Task: estimate the r2SCAN with a full core hole result for an O atom (neighbours Zn at 2.02 Å (which has 4 O), Zn at 2.04 Å (4 O), In at 2.18 Å (5 O), In at 2.21 Å (6 O)) in non-crystalline In–Ga–Zn oxide with [In]:[Ga]:[Zn] = 5:1:3 (defect-free, quenched sample 3, 1 eV broadening, energy scale calibrated to ZnO's measured peak) (remark: not checked against measurements; a learned potential made the glass).
Answer: O K-edge XANES peak height (absolute cross section, peak 1 of 5) 0.92 Mb, O K-edge absorption cross section at the 2nd of 5 peaks 0.82 Mb, O K-edge XANES peak cross-section (peak 3 of 5) 0.66 Mb, O K-edge XAS intensity at the top of peak 4 of 5 (as a cross section) 0.47 Mb and O K-edge XAS intensity at the top of peak 5 of 5 (as a cross section) 0.39 Mb

Q: What does a collision-limit estimate on r2SCAN-D4//PBE0-D3(BJ) give for the gas-phase reaction Co(OAc)2 → Co(OAc) + OAc (remark: not checked against measurements)?
A: The log10 of an upper bound on the high-pressure rate constant in s⁻¹ at 200 °C is -30.1, the log10 of an upper bound on the high-pressure rate constant in s⁻¹ at 300 °C is -21.4 and the log10 of an upper bound on the high-pressure rate constant in s⁻¹ at 400 °C is -15.3.

Q: What does PBEsol on rescaled r2SCAN geometries give for an extra Cl atom in amorphous Ti37Al27C36 (mean over cells, without zero-point energy) (remark: not checked against measurements; for H in metallic glasses such barriers are mostly above the measured ones; a learned potential made the glass)?
A: The permeation activation energy (per atom, referenced to gas-phase Cl$_2$) is 1.59 eV.

Q: What does vdW-DF2 give for ClF$_3$ adsorbate on the clean (110) surface of tungsten (coverage 0.88 per nm², reacted: split into Cl (on W) and 3 × F (on W), 3 Cl-F bonds opened)?
A: The shortest bond from adsorbate Cl to surface W is 2.56 Å.

Q: What does r²SCAN give for a nickel interstitial defect (Ni$_\text{i}$) in m-HfO$_2$?
A: The shortest Ni–O bond length, q = +3 is 1.85 Å.

Q: What does HSE06 (partly with r2SCAN force constants) + T-matrix and Boltzmann transport give for interstitial Fe in α-Ga2O3 (R-3c) (charge +2, 4 unpaired electrons, no free-carrier scattering, 1e20 defects/cm³, averaged over directions) (remark: the same calculation in r2SCAN missed its lab check on dopants that give free carriers; the defect's scattering is probably a little low; leaves out scattering by the defect's spin or reorientation)?
A: The relative reduction in κ$_{ph}$ (300 K) is 22 % and the defect contribution to the thermal resistivity at 300 K is 19 m K/kW.

Task: estimate the HISS result for an O vacancy plus 2 H near the a-SiO$_2$/a-InGaZnO$_4$ heterointerface, model 2 (3.2 Å into the amorphous InGaZnO4 from interface 1) (remark: one site in one model; a nearby site is lower; a lower state of another sort isn't counted; a lower structure may be missing; the passivant doesn't stay bonded at the defect; the defect moves or rebonds away from this site; an unsure charge correction; its depth differs with its charge; not checked against measurements).
Answer: defect passivation energy, H$_2$ molecule reference, mid-gap Fermi level of amorphous InGaZnO$_4$ (negative = energy released) -4.65 eV

Task: estimate the LAK + a wind-force scattering model result for the jump of one host Al atom into a neighboring Al vacancy in Al4Ca (I4/mmm) (2.55 Å jump with fractional vector 0, 0, 0.23, from the 4e Al site to an equivalent one) (remark: the same calculation in r2SCAN missed its lab check; the scattering model may not suit this case).
Answer: electron-wind coefficient K = Z*$_{wind}$ ρ for current along the jump (negative for a push along the electron flow) -251 micro-ohm cm

Task: estimate the ωB97M-V//ωB97X-D3(BJ) result for gaseous As2 (name: diarsenic) (remark: not checked against measurements).
Answer: vertical electron affinity 0.74 eV, adiabatic electron affinity EA_ad 0.88 eV and negative-ion vertical detachment energy 0.98 eV

Task: estimate the transition-state theory on rev-vdW-DF2//r2SCAN+rVV10 result for butylphosphonic acid adsorbed on clean (001) surface of C54-TiSi$_2$ (1.57 nm² cell) (remark: not checked against measurements; the slab has a lower form).
Answer: molecular desorption activation energy from the local Arrhenius slope at 250 °C 2.29 eV, log10[k$_{des}$,mol (s⁻¹)] at 150 °C -7.1, log10[k$_{des}$,mol (s⁻¹)] at 250 °C -1.8, log10[k$_{des}$,mol (s⁻¹)] at 350 °C 1.7 and log10[k$_{des}$,mol (s⁻¹)] at 450 °C 4.2

Q: What does RPBE//rev-vdW-DF2 give for the bond scission of adsorbed N$_2$H$_4$ that gives NH$_2$NH* and H* on rhodium (211) (remark: not checked against measurements)?
A: The ΔE$_{rxn}$ (species adsorbed separately) is -0.22 eV.

Task: estimate the DD-PBE0 result for nitrogen incorporated in place of oxygen in an amorphous Ga-Zn-O network (Ga-to-Zn ratio of 1 to 2) (at an O site originally bonded to Ga at 1.92 Å, Zn at 1.96 Å, Zn at 1.99 Å, Zn at 2.09 Å, Fermi level at the conduction band minimum, against ½N2 and ½O2) (remark: a learned potential made the glass; not checked against measurements, and a related check on crystals missed; one site in one model).
Answer: ΔE$_f$ (charge +1) 6.41 eV and ΔE$_f$ (charge -1) 2.58 eV

Task: estimate the r2SCAN + Landauer transport result for the Σ59 (553)[1-10] symmetric tilt grain boundary in rock-salt ZrN (remark: this method missed its lab check on pure metals' clean boundaries; may not be converged).
Answer: area-specific resistance 1.87 fΩ m², mean electron reflection probability 68.4 % and Landauer conductance per unit cross-sectional area 0.3662 ×10¹⁵ S/m²

Task: estimate the HSE06 result for boron incorporated on the silicon sublattice (B$_\text{Si}$) in zircon-type HfO$_4$Si (remark: a charge may not be stable; the host's gap may be too narrow; not checked against measurements).
Answer: charge-state transition level (0/-1) referenced to the VBM 1.17 eV and charge-state transition level (0/-1) under the CBM 6.05 eV

Q: What does r2SCAN+rVV10 give for Al,Y-codoped polar orthorhombic (Pca2_1) ZrO$_2$ with Al on 6.25% and Y on 6.25% of the cation sites and compensating vacancies on 3.12% of the O sites (stress-free, one quasi-random Zr28Al2Y2O62 cell) (remark: a more distorted form of the stress-free polar phase is lower)?
A: The mean Al charge state from Bader partitioning, positive for electron loss is 2.58 e, the mean Zr charge state from Bader partitioning, positive for electron loss is 2.68 e, the mean Y charge state from Bader partitioning, positive for electron loss is 2.23 e and the mean O charge state from Bader partitioning, positive for electron loss is -1.37 e.

Q: What does ωB97M-V//ωB97X-D3(BJ) give for the gas-phase dissociation ZrH3 → ZrH2 + H (remark: not checked against measurements)?
A: The dissociation energy at 0 K is 3.12 eV.

Q: What does rev-vdW-DF2 give for CoH on Co/Si-terminated CoSi(100) (remark: this method missed its lab check)?
A: The ΔE$_{form}$ with Co(s) and H$_2$(g) as reference states is 0.48 eV.

Q: What does HSE06 on r2SCAN+rVV10 geometries give for a free-standing Hf$_{0.5}$Zr$_{0.5}$O$_2$ slab (parent phase: tetragonal P42/nmc, orientation: (101), cation layers: 4) (indexed on a 3.6 × 3.6 × 5.2 Å cell, Hf and Zr in alternate planes, bare) (remark: not checked against measurements; the k-mesh can miss a band edge)?
A: The ionization potential (IP) at the face with the higher vacuum level is 7.83 eV, the depth of the valence band maximum below the lower of the two surface vacuum levels is 7.82 eV, the higher-vacuum-level-side electron affinity is 2.30 eV, the electron affinity of the surface with the lower vacuum level is 2.30 eV and the computed energy gap (counting any surface states) is 5.5 eV.

Q: What does transition-state theory on r2SCAN+rVV10 give for MoO2Cl2 adsorbed on a full inhibitor layer of (dimethylamino)trimethylsilane (bound by SiMe3(NMe2) + H* → SiC3H9* + C2H7N; 2.7 per nm²) on amorphous MoO$_3$ with an OH density of 4.1 nm⁻², as a model of native Mo oxide (1.46 nm² cell, gas at 10 Pa) (remark: not checked against measurements; a surface atom is drawn up, over an unknown barrier; one patch of a glass that a learned potential made; with estimated vibrations)?
A: The log10 of the equilibrium fractional coverage of the molecular (non-dissociated) precursor state at 400 °C, ignoring its reactions is -10.3.

Q: What does r²SCAN give for Mo (Im$\bar{3}$m, #229) (in tension along [110], other stresses relaxed)?
A: The transverse strain ε$_⊥$ orthogonal to [001] and the load under an applied tensile strain of 15% is -4.8 %, the transverse strain ε$_⊥$ orthogonal to [001] and the load under an applied tensile strain of 17.5% is -5.2 % and the transverse strain ε$_⊥$ orthogonal to [001] and the load under an applied tensile strain of 20% is -5.6 %.

Q: What does rev-vdW-DF2 give for the dissociation of adsorbed SiF$_2$ into adsorbed SiF and F on the Si/Ti-terminated Ti$_5$Si$_3$(0001) surface (remark: this method missed its lab check; the program warned about an electronic state; the barrier may be too low, as DFT didn't follow the whole path)?
A: The E$_a$ from the adsorbed reactant is 0.55 eV and the energy of the activated complex relative to the reactant in the gas phase is -2.14 eV.

Task: estimate the r2SCAN with half a core hole result for an O atom (neighbours Zn at 1.97 Å (which has 4 O), In at 2.17 Å (5 O), In at 2.25 Å (6 O), In at 2.33 Å (6 O)) in non-crystalline In–Ga–Zn oxide with [In]:[Ga]:[Zn] = 4:1:1 (defect-free, quenched sample 1, 1 eV broadening, energy scale calibrated to ZnO's measured peak) (remark: such values missed their lab check; a learned potential made the glass).
Answer: oxygen K-edge photoabsorption onset (defined by σ reaching 0.25 Mb) 531.29 eV, O K-edge XAS centroid (528–548 eV) 538.17 eV, O K-edge XANES peak energy (peak 1 of 3) 533.3 eV, O K-edge NEXAFS peak energy (2nd peak out of 3) 536.1 eV and energy position of peak 3 of 3 in the O K-edge absorption spectrum 542.9 eV

Task: estimate the transition-state theory on rev-vdW-DF2//r2SCAN+rVV10 result for the reaction O-H* + ZrCl4 → O-ZrCl3* + HCl (first ligand exchange) on (OH + H)/Si(100)-(2×1) at one pair per dimer with all OH along the same edge of the row (1.18 nm² cell) (remark: r2SCAN+rVV10 missed its lab check on barriers).
Answer: log10 of the reaction rate per free site (s⁻¹) from the gas phase at 1 Torr and 400 °C 4.4, common logarithm of the rate coefficient in s⁻¹ for reaction from the adsorbed state at T = 100 °C 6.0, common logarithm of the rate coefficient in s⁻¹ for reaction from the adsorbed state at T = 200 °C 7.4, common logarithm of the rate coefficient in s⁻¹ for reaction from the adsorbed state at T = 300 °C 8.4 and common logarithm of the rate coefficient in s⁻¹ for reaction from the adsorbed state at T = 400 °C 9.0

Task: estimate the PBE0-D3(BJ)//ωB97X-D3(BJ) result for the gas-phase ion-pair formation e⁻ + RuCl2Br → RuCl2⁺ + Br⁻ + e⁻ (remark: not checked against measurements).
Answer: 0 K thermochemical limit for the reaction 8.38 eV